With HSE06 + Boltzmann transport with a constant mean free path, we obtain for Pt2In3 (space group P-3m1, no. 164) (r2SCAN structure) (remark: the same calculation in r2SCAN missed its lab check) an initial slope dρ_H/dB of the ordinary Hall resistivity for B ∥ a at 295 K (negative if electron-like) of 4.05 ×10⁻¹⁰ m³/C, a low-field ordinary Hall coefficient RH at 295 K for B ∥ c of 4.70 ×10⁻¹⁰ m³/C and an ordinary RH at 295 K (low-field limit, directional average, negative if electron-like) of 4.27 ×10⁻¹⁰ m³/C. With LAK + Boltzmann transport with a constant mean free path, we obtain for Ca5Pd2 (space group C2/c, no. 15) (r2SCAN structure, axes b < c < a) (remark: the same calculation in r2SCAN missed its lab check) an ordinary RH at 295 K (low-field limit, directional average, negative if electron-like) of -3.99 ×10⁻¹⁰ m³/C. With r²SCAN + spin-orbit coupling + Boltzmann transport with a constant mean free path, we obtain for PtSn4 (space group Ccce) (r2SCAN structure, axes c < a < b) (remark: the same calculation in r2SCAN missed its lab check; a component's sign depends on the scattering that is assumed) an initial slope dρ_H/dB of the ordinary Hall resistivity for B ∥ a at 295 K (negative if electron-like) of -5.27 ×10⁻¹⁰ m³/C, a weak-field ordinary Hall coefficient at 295 K with the magnetic field along the b axis of 9.23 ×10⁻¹⁰ m³/C, a low-field ordinary Hall coefficient RH at 295 K for B ∥ c of 6.62 ×10⁻¹⁰ m³/C and an ordinary RH at 295 K (low-field limit, directional average, negative if electron-like) of 3.53 ×10⁻¹⁰ m³/C. Calculations on YMgGa (space group P-62m, no. 189) (r2SCAN structure) with PBEsol + Boltzmann transport with a constant relaxation time (remark: the same calculation in r2SCAN missed its lab check on Hall coefficients for a constant mean free path; the mean Hall coefficient's sign depends on the scattering that is assumed; so anisotropic that a polycrystal's value can lie far from the mean) yield an initial slope dρ_H/dB of the ordinary Hall resistivity for B ∥ a at 295 K (negative if electron-like) of -32.8 ×10⁻¹⁰ m³/C, a low-field ordinary Hall coefficient RH at 295 K for B ∥ c of 166 ×10⁻¹⁰ m³/C and an ordinary RH at 295 K (low-field limit, directional average, negative if electron-like) of 33.5 ×10⁻¹⁰ m³/C. With PBEsol + Boltzmann transport with a constant mean free path, we obtain for CaAuGa (space group Pnma, no. 62) (r2SCAN structure, axes b < a < c) (remark: the same calculation in r2SCAN missed its lab check; the mean Hall coefficient's sign depends on the scattering that is assumed) an initial slope dρ_H/dB of the ordinary Hall resistivity for B ∥ a at 295 K (negative if electron-like) of 0.431 ×10⁻¹⁰ m³/C, a weak-field ordinary Hall coefficient at 295 K with the magnetic field along the b axis of -4.61 ×10⁻¹⁰ m³/C, a low-field ordinary Hall coefficient RH at 295 K for B ∥ c of -2.94 ×10⁻¹⁰ m³/C and an ordinary RH at 295 K (low-field limit, directional average, negative if electron-like) of -2.38 ×10⁻¹⁰ m³/C. With HSE06 + Boltzmann transport with a constant mean free path, we obtain for La4Si4I3 (space group C2/m, no. 12) (r2SCAN structure, axes b < c < a) (remark: the same calculation in r2SCAN missed its lab check; without dispersion, so weakly bound layers or chains may lie too far apart; may not be converged; so anisotropic that a polycrystal's value can lie far from the mean; numerically unsure, as it hardly conducts in one direction) an ordinary RH at 295 K (low-field limit, directional average, negative if electron-like) of -1.58 ×10⁻¹⁰ m³/C. Calculations on palladosilicide (palladium silicide) (r2SCAN structure) with r²SCAN + Boltzmann transport with a constant mean free path (remark: this method missed its lab check; the mean Hall coefficient's sign depends on the scattering that is assumed; the bands' parts of the mean Hall coefficient nearly cancel, so unequal scattering could change even its sign) yield an initial slope dρ_H/dB of the ordinary Hall resistivity for B ∥ a at 295 K (negative if electron-like) of 5.77 ×10⁻¹⁰ m³/C, a low-field ordinary Hall coefficient RH at 295 K for B ∥ c of -4.72 ×10⁻¹⁰ m³/C and an ordinary RH at 295 K (low-field limit, directional average, negative if electron-like) of 2.27 ×10⁻¹⁰ m³/C. With r²SCAN + spin-orbit coupling + Boltzmann transport with a constant relaxation time, we obtain for ScOs2 (space group P63/mmc) (r2SCAN structure) (remark: the same calculation in r2SCAN missed its lab check on Hall coefficients for a constant mean free path; a component's sign depends on the scattering that is assumed; so anisotropic that a polycrystal's value can lie far from the mean) an initial slope dρ_H/dB of the ordinary Hall resistivity for B ∥ a at 295 K (negative if electron-like) of 0.234 ×10⁻¹⁰ m³/C, a low-field ordinary Hall coefficient RH at 295 K for B ∥ c of -2.60 ×10⁻¹⁰ m³/C and an ordinary RH at 295 K (low-field limit, directional average, negative if electron-like) of -0.711 ×10⁻¹⁰ m³/C. With LAK + Boltzmann transport with a constant mean free path, we obtain for Li2MgTl (space group Fm-3m, no. 225) (r2SCAN structure) (remark: the same calculation in r2SCAN missed its lab check) a 295 K ordinary Hall coeff. (low field, − for electrons, + for holes) of 0.820 ×10⁻¹⁰ m³/C. Calculations on CsCl-type LuPd (space group Pm-3m) (r2SCAN structure) with LAK + Boltzmann transport with a constant relaxation time (remark: the same calculation in r2SCAN missed its lab check on Hall coefficients for a constant mean free path) yield a 295 K ordinary Hall coeff. (low field, − for electrons, + for holes) of -0.623 ×10⁻¹⁰ m³/C. Calculations on osmium disilicide (space group C2/m, no. 12) (r2SCAN structure, axes b < c < a) with PBEsol + Boltzmann transport with a constant mean free path (remark: the same calculation in r2SCAN missed its lab check; it has a gap, or nearly one, in some functional, so may be no metal; a component's sign depends on the scattering that is assumed; so anisotropic that a polycrystal's value can lie far from the mean) yield an ordinary RH at 295 K (low-field limit, directional average, negative if electron-like) of -3.90 ×10⁻¹⁰ m³/C. With r²SCAN + Boltzmann transport with a constant mean free path, we obtain for Hf9Ni11 (space group I4/m, no. 87) (r2SCAN structure) (remark: this method missed its lab check; the bands' parts of the mean Hall coefficient nearly cancel, so unequal scattering could change even its sign) an initial slope dρ_H/dB of the ordinary Hall resistivity for B ∥ a at 295 K (negative if electron-like) of 2.11 ×10⁻¹⁰ m³/C, a low-field ordinary Hall coefficient RH at 295 K for B ∥ c of 8.57 ×10⁻¹⁰ m³/C and an ordinary RH at 295 K (low-field limit, directional average, negative if electron-like) of 4.26 ×10⁻¹⁰ m³/C. Calculations on B33 HfNi (space group Cmcm, no. 63) (r2SCAN structure, axes a < c < b) with LAK + Boltzmann transport with a constant relaxation time (remark: the same calculation in r2SCAN missed its lab check on Hall coefficients for a constant mean free path; a component's sign depends on the scattering that is assumed) yield an initial slope dρ_H/dB of the ordinary Hall resistivity for B ∥ a at 295 K (negative if electron-like) of -5.20 ×10⁻¹⁰ m³/C, a weak-field ordinary Hall coefficient at 295 K with the magnetic field along the b axis of -0.572 ×10⁻¹⁰ m³/C, a low-field ordinary Hall coefficient RH at 295 K for B ∥ c of -2.16 ×10⁻¹⁰ m³/C and an ordinary RH at 295 K (low-field limit, directional average, negative if electron-like) of -2.64 ×10⁻¹⁰ m³/C. Calculations on AgMo6Te6 (space group C2/m, no. 12) (r2SCAN structure, axes b < c < a) with r²SCAN + spin-orbit coupling + Boltzmann transport with a constant relaxation time (remark: the same calculation in r2SCAN missed its lab check on Hall coefficients for a constant mean free path; without dispersion, so weakly bound layers or chains may lie too far apart; the mean Hall coefficient's sign depends on the scattering that is assumed; so anisotropic that a polycrystal's value can lie far from the mean) yield an ordinary RH at 295 K (low-field limit, directional average, negative if electron-like) of -3.75 ×10⁻¹⁰ m³/C. With HSE06 + Boltzmann transport with a constant relaxation time, we obtain for BaIr2In9 (space group P6/mmm) (r2SCAN structure) (remark: the same calculation in r2SCAN missed its lab check on Hall coefficients for a constant mean free path) an initial slope dρ_H/dB of the ordinary Hall resistivity for B ∥ a at 295 K (negative if electron-like) of 13.9 ×10⁻¹⁰ m³/C, a low-field ordinary Hall coefficient RH at 295 K for B ∥ c of 21.7 ×10⁻¹⁰ m³/C and an ordinary RH at 295 K (low-field limit, directional average, negative if electron-like) of 16.5 ×10⁻¹⁰ m³/C. With HSE06 + Boltzmann transport with a constant mean free path, we obtain for AlB2 (space group P6/mmm) (r2SCAN structure) (remark: the same calculation in r2SCAN missed its lab check) an initial slope dρ_H/dB of the ordinary Hall resistivity for B ∥ a at 295 K (negative if electron-like) of -1.93 ×10⁻¹⁰ m³/C, a low-field ordinary Hall coefficient RH at 295 K for B ∥ c of -0.105 ×10⁻¹⁰ m³/C and an ordinary RH at 295 K (low-field limit, directional average, negative if electron-like) of -1.32 ×10⁻¹⁰ m³/C. With HSE06 + Boltzmann transport with a constant mean free path, we obtain for Pt2CuAl (space group P4/mmm, no. 123) (r2SCAN structure) (remark: the same calculation in r2SCAN missed its lab check) an initial slope dρ_H/dB of the ordinary Hall resistivity for B ∥ a at 295 K (negative if electron-like) of 2.34 ×10⁻¹⁰ m³/C, a low-field ordinary Hall coefficient RH at 295 K for B ∥ c of 9.22 ×10⁻¹⁰ m³/C and an ordinary RH at 295 K (low-field limit, directional average, negative if electron-like) of 4.63 ×10⁻¹⁰ m³/C. Calculations on ZrSi2-type LuGe2 (r2SCAN structure, axes c < a < b) with r²SCAN + spin-orbit coupling + Boltzmann transport with a constant mean free path (remark: the same calculation in r2SCAN missed its lab check; so anisotropic that a polycrystal's value can lie far from the mean) yield an initial slope dρ_H/dB of the ordinary Hall resistivity for B ∥ a at 295 K (negative if electron-like) of 2.40 ×10⁻¹⁰ m³/C, a weak-field ordinary Hall coefficient at 295 K with the magnetic field along the b axis of 1.13 ×10⁻¹⁰ m³/C, a low-field ordinary Hall coefficient RH at 295 K for B ∥ c of 5.33 ×10⁻¹⁰ m³/C and an ordinary RH at 295 K (low-field limit, directional average, negative if electron-like) of 2.95 ×10⁻¹⁰ m³/C. With r²SCAN + Boltzmann transport with a constant mean free path, we obtain for tetragonal pentatantalum trisilicide (r2SCAN structure) (remark: this method missed its lab check) an initial slope dρ_H/dB of the ordinary Hall resistivity for B ∥ a at 295 K (negative if electron-like) of -4.27 ×10⁻¹⁰ m³/C, a low-field ordinary Hall coefficient RH at 295 K for B ∥ c of -5.46 ×10⁻¹⁰ m³/C and an ordinary RH at 295 K (low-field limit, directional average, negative if electron-like) of -4.67 ×10⁻¹⁰ m³/C. Calculations on LiMgAuSn (space group F-43m, no. 216) (r2SCAN structure) with r²SCAN + Boltzmann transport with a constant relaxation time (remark: this method missed its lab check on Hall coefficients for a constant mean free path; the lattice has imaginary phonons at 295 K in one or more functionals) yield a 295 K ordinary Hall coeff. (low field, − for electrons, + for holes) of 13.0 ×10⁻¹⁰ m³/C. Calculations on HfOs2 Laves phase (r2SCAN structure) with r²SCAN + spin-orbit coupling + Boltzmann transport with a constant relaxation time (remark: the same calculation in r2SCAN missed its lab check on Hall coefficients for a constant mean free path) yield an initial slope dρ_H/dB of the ordinary Hall resistivity for B ∥ a at 295 K (negative if electron-like) of 0.680 ×10⁻¹⁰ m³/C, a low-field ordinary Hall coefficient RH at 295 K for B ∥ c of -6.63 ×10⁻¹⁰ m³/C and an ordinary RH at 295 K (low-field limit, directional average, negative if electron-like) of -1.75 ×10⁻¹⁰ m³/C. Calculations on TaNi2Te2 (space group Pnma, no. 62) (r2SCAN structure, axes b < a < c) with r²SCAN + spin-orbit coupling + Boltzmann transport with a constant mean free path (remark: the same calculation in r2SCAN missed its lab check; without dispersion, so weakly bound layers or chains may lie too far apart; the mean Hall coefficient's sign depends on the scattering that is assumed; so anisotropic that a polycrystal's value can lie far from the mean; numerically unsure, as it hardly conducts in one direction) yield an initial slope dρ_H/dB of the ordinary Hall resistivity for B ∥ a at 295 K (negative if electron-like) of 7.48 ×10⁻¹⁰ m³/C, a weak-field ordinary Hall coefficient at 295 K with the magnetic field along the b axis of -14.9 ×10⁻¹⁰ m³/C, a low-field ordinary Hall coefficient RH at 295 K for B ∥ c of 5.75 ×10⁻¹⁰ m³/C and an ordinary RH at 295 K (low-field limit, directional average, negative if electron-like) of -0.564 ×10⁻¹⁰ m³/C. With r²SCAN + Boltzmann transport with a constant relaxation time, we obtain for D022 Al3Hf (r2SCAN structure) (remark: this method missed its lab check on Hall coefficients for a constant mean free path; a component's sign depends on the scattering that is assumed) an initial slope dρ_H/dB of the ordinary Hall resistivity for B ∥ a at 295 K (negative if electron-like) of -0.459 ×10⁻¹⁰ m³/C, a low-field ordinary Hall coefficient RH at 295 K for B ∥ c of 1.09 ×10⁻¹⁰ m³/C and an ordinary RH at 295 K (low-field limit, directional average, negative if electron-like) of 0.057 ×10⁻¹⁰ m³/C. Calculations on MgAl2Si2 (space group P-3m1, no. 164) (r2SCAN structure) with r²SCAN + Boltzmann transport with a constant relaxation time (remark: this method missed its lab check on Hall coefficients for a constant mean free path) yield an initial slope dρ_H/dB of the ordinary Hall resistivity for B ∥ a at 295 K (negative if electron-like) of -23.0 ×10⁻¹⁰ m³/C, a low-field ordinary Hall coefficient RH at 295 K for B ∥ c of -32.4 ×10⁻¹⁰ m³/C and an ordinary RH at 295 K (low-field limit, directional average, negative if electron-like) of -26.1 ×10⁻¹⁰ m³/C.